Task: estimate the the study of a defect (r²SCAN, against HSE06's band edges) result for Pd replacing Al in AlN.
Answer: energy of formation of the defect with the Fermi energy at the gap centre, in the growth limit that favours it 5.31 eV